At the r2SCAN+rVV10 level, the band of the C-H stretch of CH3 bonded to Al and Ru (the higher in wavenumber of 2 such; one mode per cell) at the reacting site after the step AlMe3 → AlMe2* + Me* on Ru(0001)-(2×2)-O (hcp hollow, 1/4 ML) (1.0 nm² per periodic cell) (remark: not checked against measurements; the product may have lower forms) shows an infrared intensity (per cell, field normal to the surface) of 1.9 km/mol.
According to HSE06, a Ge atom (bonded to 2 Si at 2.39 to 2.62 Å and 2 Ge at 2.45 to 2.51 Å; 3.5 Å from the defect's centre; 2.4 Å into the Si0.5Ge0.5 from the interface) at a Ge vacancy (charge -2; 4.9 Å into the Si0.5Ge0.5 from the interface) in a stack of coherently strained Si0.5Ge0.5 on (001) silicon (remark: one small model of the interface) has an intrinsic-atomic-orbital (IAO) charge of Ge (ground state) of -0.12 e.
According to r2SCAN+rVV10, a C atom (in C10H10O3Y; bonded to H, 2 C and Y; C-C 1.40 Å, C-Y 2.64 Å) of the adsorbed product of the step O-Y(C5H5)2* + O3 → O-Y(C5H5)(C5H5O3)* (earlier: YCp3 binds at O-H and loses Cp as CpH) on SiO2(101) (α-cristobalite, single SiOH: 4.9 nm⁻²) (adsorbed at a surface density of 0.61 × 10¹⁴ per cm²) (remark: the product may have lower forms) has a bond length C-H of 1.08 Å and a height above the adsorbate-free surface's top heavy atom of 3.3 Å.
At the r2SCAN with a full core hole level, an O atom (of a hydroxyl; neighbours In at 2.22 Å (which has 6 O), In at 2.26 Å (6 O), Zn at 2.29 Å (5 O); H at 0.973 Å; 0.97 Å from the defect) at interstitial H (charge +1; as a hydroxyl; nearest metals Zn at 2.3 Å, Zn at 2.5 Å, In at 2.7 Å, In at 2.7 Å and In at 2.7 Å) in a-InZnO (In:Zn = 1:2) (remark: such values missed their lab check; a learned potential made the glass) shows a shift of the onset of the O K-edge absorption (relative to the same atom without the defect) of 1.65 eV and a shift of the centroid of the O K-edge absorption (relative to the same atom without the defect) of 0.87 eV.
According to r2SCAN ΔSCF on r2SCAN+rVV10 geometries, an O atom (in a molecule with no bond to the surface; bonded to C; one of 3 alike) of intact adsorbed tricarbonyl(1,3-cyclohexadiene)ruthenium on am-Al2O3 with a surface OH concentration of 7.2 per nm² (adsorbed at a surface density of 0.90 × 10¹⁴ per cm²) (remark: its lab check passed, but had no case like this; one small patch, and a learned potential made the glass; the surface is metastable, as it has a lower form) has a core-level O 1s binding energy (from the vacuum level of the adsorbate-free surface, calibrated to one measured line) of 538.93 eV, a core-level O 1s binding-energy shift (relative to the substrate's own line) of 2.90 eV, an initial-state part of the O 1s shift (relative to the substrate's own line) of 3.15 eV and a final-state (screening) part of the O 1s shift (relative to the substrate's own line) of -0.25 eV.
According to RPBE//rev-vdW-DF2, the reaction MoH2(EtCp)2* → MoH(EtCp)2* + H* on Mo(110) precovered with 9.1 O per nm² (1.75 nm² cell) has an energy of the transition state relative to the gas-phase reactant of -0.21 eV and an energy of the transition state less that on the clean surface, both relative to the gas of 1.75 eV.
At the r2SCAN level, an O atom (bonded to 3 In; 3.91 Å from the defect) at an O vacancy holding one H (charge -1; as H on metal; the missing O was bonded to 3 In and 1 Ga; nearest metals In at 1.8 Å, Ga at 1.9 Å, In at 2.4 Å, In at 2.8 Å and In at 3.4 Å) in amorphous 10:1:1 indium-gallium-zinc oxide (remark: not checked against measurements; a learned potential made the glass; it may ionize in a larger cell; metals trap two of the electrons, and in HSE06 such forms are almost never as stable as charge +1; without the cell's charged background, about 0.2 eV higher per unit of positive charge; with the core hole its sign may differ) shows an initial-state O 1s binding-energy shift (relative to its element's mean in the defect-free film) of -0.51 eV and an initial-state O 1s binding-energy shift (relative to the same atom without the defect) of 0.06 eV.
According to optB86b-vdW, PtSSe on ZrS2 with the Se plane at the interface (Se-Pt-S upward), sliding from AbC AbC to AbC BcA stacking (stacking listed bottom to top, anions in uppercase, layers strained to a common in-plane lattice constant) (remark: not checked against measurements) has a lattice constant of 3.639 Å, a change in the electrostatic potential step (vacuum above minus below) of 25.3 mV and a switchable 2D polarization (half the magnitude of the change in the vertical dipole per area) of 0.112 pC/m.
According to r2SCAN with HSE06 band edges, an O substitutional on As in ordered In0.25Al0.75As (P-43m) (chemically ordered alloy, elemental reservoirs (Δμi = 0 for all species)) (remark: not checked against measurements) has a formation energy with Fermi level in mid gap of -1.35 eV and a most stable charge with Fermi level in mid gap of -1 e.
According to r2SCAN+rVV10, a substrate-free SnO2 film (tetragonal rutile, P42/mnm) with (100) orientation and 6 layers of cations ((2×1) cell, peroxide-type oxygen coverage of 1 added O per 30 Å² on each side) (remark: not checked against measurements) has a mean bond length of O bound to 2 cations (at the surface) of 1.98 Å, a mean Bader charge of O bound to 2 cations (at the surface) of -1.15 e, a mean bond length of O bound to 3 cations (at the surface) of 2.08 Å, a mean Bader charge of O bound to 3 cations (at the surface) of -1.27 e, a mean bond length of peroxide O bound to 1 cation (at the surface) of 2.02 Å and a mean Bader charge of peroxide O bound to 1 cation (at the surface) of -0.58 e.
At the optB88-vdW//rev-vdW-DF2 level, the reaction CH3CH(CH3)OH* → CH3C(CH3)OH* + H* on Rh(111) precovered with 1.3 hfac per nm² (1.57 nm² cell, hfac: hexafluoroacetylacetonate) (remark: the same calculation in rev-vdW-DF2 missed its lab check on clean surfaces' barriers) shows an activation barrier from the adsorbed reactant of 1.09 eV.
According to transition-state theory with Eckart tunneling on ωB97M-V//ωB97X-D3(BJ), the gas-phase addition Ta((CH3)3CN)(N(CH3)2)3 + Si2H6 → Ta(SiH3NC(CH3)3)(N(CH3)2)3(SiH3) (remark: not checked against measurements; a lower saddle may exist; may be far slower at low pressure) has a log10 of the rate constant in cm³ molecule⁻¹ s⁻¹ (100 °C, high-pressure limit) of -33.6, a log10 of the rate constant in cm³ molecule⁻¹ s⁻¹ (200 °C, high-pressure limit) of -29.8, a log10 of the rate constant in cm³ molecule⁻¹ s⁻¹ (300 °C, high-pressure limit) of -27.4 and a log10 of the rate constant in cm³ molecule⁻¹ s⁻¹ (400 °C, high-pressure limit) of -25.6.
At the DD-PBE0 on HSE06 geometries level, a Ga substitutional on Zr next to a Hf substitutional on Zr in m-zirconium oxide (charge 0, spin 1/2, about C1 symmetry, nucleus: Zr with 7 O at 2.03 to 2.28 Å, 2.28 Å from the atom with the most spin) (remark: a lower, rearranged state exists; the isotropic part lacks core polarization) shows an axial ⁹¹Zr hyperfine coupling b (A∥ = a + 2b) of 0.58 MHz.
At the r2SCAN level, Au dissolved in tantalum(III) nitride (P-6m2) (chemical potentials bounded by the elemental phases or spontaneous vacancy formation, competing compounds not considered) (remark: this method missed its lab check; may not be converged with the cell's size; this route is in doubt) shows an equilibrium activation energy of diffusion by N vacancies, from its most stable site (Ta-rich) of 9.35 eV and an equilibrium activation energy of diffusion by N vacancies, from its most stable site (N-rich) of 17.31 eV.
At the r2SCAN level, an O atom (bonded to 3 Ga; 3.88 Å from the defect) at an O vacancy holding one H (charge -1; as H on metal; the missing O was bonded to 1 In and 3 Ga; nearest metals Ga at 1.4 Å, Ga at 2.0 Å, Ga at 2.3 Å, In at 3.1 Å and Ga at 3.3 Å) in amorphous In-Ga oxide (In:Ga = 1:2) (remark: not checked against measurements; a learned potential made the glass; metals trap two of the electrons, and in HSE06 such forms are almost never as stable as charge +1; without the cell's charged background, about 0.2 eV higher per unit of positive charge; with the core hole its sign may differ) shows an initial-state O 1s binding-energy shift (relative to its element's mean in the defect-free film) of -0.18 eV and an initial-state O 1s binding-energy shift (relative to the same atom without the defect) of -0.10 eV.
At the HSE06 ΔSCF on r2SCAN+rVV10 geometries level, a surface O atom (bonded to H and Ta, and to Ta of the adsorbate; 2.2 Å below the adsorbate-free surface's top heavy atom) beside the adsorbed product of the step O-H* + Ta(NtBu)(NEt2)3 → O-Ta(NtBu)(NEt2)2* + HNEt2 on am-Ta2O5 with a surface OH concentration of 4.7 per nm² (adsorbed at a surface density of 0.79 × 10¹⁴ per cm²) (remark: its lab check passed, but had no case like this; one small patch, and a learned potential made the glass; the surface is metastable, as it has a lower form; the product may have lower forms) shows a core-level O 1s binding energy (from the vacuum level of the adsorbate-free surface, calibrated to one measured line) of 536.11 eV and a core-level O 1s binding-energy shift (relative to the substrate's own line) of 0.80 eV.
According to r2SCAN, an O atom (bonded to 2 Ga and 1 Zn at 1.84 to 2.07 Å) in amorphous Ga-Zn oxide (Ga:Zn = 1:1) (defect-free, quenched sample 4) (remark: such values missed their lab check; a learned potential made the glass) has a quadrupole coupling C_Q of ¹⁷O of 5.74 MHz and a field-gradient asymmetry η of 0.41.
According to transition-state theory on rev-vdW-DF2//r2SCAN+rVV10, the reaction O-H* + ZnEt2 → O-ZnEt* + C2H6 (first ligand exchange) on amorphous HfO2 with 6.7 OH per nm² (1.19 nm² cell) (remark: r2SCAN+rVV10 missed its lab check on barriers; one patch of a glass that a learned potential made) has a log10 of the rate constant of crossing the barrier in s⁻¹ (from the adsorbed state, 300 °C) of 8.4 and a log10 of the rate constant of crossing the barrier in s⁻¹ (from the adsorbed state, 400 °C) of 9.0.
At the harmonic transition-state theory on rev-vdW-DF2 level, the Ir(acac)3* → Ir(acac)2* + acac* step on iridium (111) bearing 3.7 adsorbed CH3 per nm² (1.61 nm² cell, acac: acetylacetonate) (remark: this method missed its lab check on clean surfaces' barriers; any barrier to entering the layer is left out; DFT didn't follow the whole path; may be too fast, as any rise to the separated fragments isn't counted) shows a log10 of the reaction probability per collision from the gas (300 °C, if the layer doesn't block it) of -9.3.
At the ωB97M-V/SMD//B3LYP-D4 level, the transition state in the aqueous oxidation of the Ge-Si bond of GeH2(SiH3)-SiH3 (a cluster model of SiGe) by H2O2 (no further explicit waters, etchant at 1 mol/L, one-step oxidation; at this point: Ge-O forms, Si-O forms, Ge-Si breaks and O-O breaks) shows a Ge-Si Wiberg bond order (bond to the leaving group) of 0.94, an intrinsic atomic orbital charge on the central Ge of 0.03 e, an intrinsic atomic orbital charge on the leaving Si of 0.52 e and a Ge-O Wiberg bond order (forming bond) of 0.04.
At the r2SCAN on r2SCAN+rVV10 geometries level, a C atom (in C3H9Si; bonded to 3 H and Si; one of 3 alike) of reacted SiMe3Cl (split into C3H9Si (on O) and Cl (on La)) on bare hexagonal La2O3(0001) surface (adsorbed at a surface density of 0.83 × 10¹⁴ per cm²) (remark: other products may be lower) shows a Bader charge of C (ground state) of -0.80 e and a range of the initial-state C 1s shifts over the like atoms (highest less lowest) of 0.05 eV.
At the PBEsol on HSE06 geometries level, Mn in an interstitial position in germanium (at the measured lattice, charge +2, spin 5/2, about Td symmetry, nucleus: Ge with 4 Ge at 2.45 to 2.52 Å and 1 Mn at 2.58 Å, 2.58 Å from the atom with the most spin, mean of 4 alike) (remark: the isotropic part lacks core polarization) shows an isotropic ⁷³Ge hyperfine coupling a of 0.71 MHz and an axial ⁷³Ge hyperfine coupling b (A∥ = a + 2b) of 0.51 MHz.
At the harmonic transition-state theory on optB88-vdW//rev-vdW-DF2 level, the reaction Ni(Me-amd)2* → Ni(Me-amd)* + Me-amd* on Ni/Si-terminated NiSi(111) precovered with 7.8 Ni per nm² (1.54 nm² cell, Me-amd: N,N'-dimethylacetamidinate) (remark: the same calculation in rev-vdW-DF2 missed its lab check on clean surfaces' barriers; the surface itself rearranges; the saddle has no imaginary mode on a rigid slab; may be too fast, as any rise to the separated fragments isn't counted) shows a log10 of the forward rate constant in s⁻¹ (200 °C) of 5.7, a log10 of the forward rate constant in s⁻¹ (300 °C) of 6.7 and a log10 of the forward rate constant in s⁻¹ (400 °C) of 7.5.
At the PBE0-D3(BJ)//ωB97X-D3(BJ) level, the gas-phase ion-pair formation e⁻ + Y(NH2)(NEtMe)2 → Y(NH2)(NEtMe)⁻ + NEtMe⁺ (rearranged) + e⁻ (remark: not checked against measurements) shows a thermochemical threshold energy at 0 K of 8.04 eV.